r2SCAN gives rhombohedral InAlGa2O6 (R3) a mixing enthalpy with respect to R3 InAl3O6 and R3 InGa3O6 of 1.778 meV atom⁻¹.